DFT results

Q: What does DFT (r2SCAN) give for ordered Ba0.5Sr0.5Ag in Fm-3m?
A: The DOS(EF) is 0.79 per eV per atom.

Q: What does r2SCAN+rVV10 give for ordered TlBr0.5Cl0.5 in Fm-3m?
A: The shortest Tl–Br distance is 3.35 Å and the shortest Tl–Cl distance is 3.35 Å.

Q: What does DFT (r2SCAN) give for InPt6Sb in P4/mmm?
A: The 5d-projected local density of states at the Fermi level per eV per platinum atom is 0.42, the 5s-projected local density of states at the Fermi level per eV per indium atom is 0.001, the 5p-projected local density of states at the Fermi level per eV per indium atom is 0.047, the 5s-projected local density of states at the Fermi level per eV per antimony atom is 0.002 and the 5p-projected local density of states at the Fermi level per eV per antimony atom is 0.13.

Task: estimate the DFT (r2SCAN) result for NiCo3Y2Ge4 in P-4m2.
Answer: average Bader volume of Y 14.8 Å3, average Bader volume of Co 14.4 Å3, average Bader volume of Ni 14.3 Å3 and average Bader volume of Ge 17.4 Å3